Computed values

According to r2SCAN+D3(BJ)-ATM, the (100) surface of IrRb4O4 in I4/m, #87 (film thickness 12.2 Å) (remark: not the ground state) has an ionization energy of 1.34 eV.
According to HSE06+D3, a two-dimensional structure of Zr2Hf3S9Te in Cm, #8 (layer number N = 1) has an ionization energy of 5.69 eV.
At the GGA-PBEsol level, the (0001) surface of CrInO3 in R-3, #148 (film thickness 9.4 Å) shows an ionization energy of 3.79 eV.
At the HSE12 level, a two-dimensional structure of SbSe2 in C2/m, #12 (layer number N = 1) shows an ionization energy of 5.61 eV.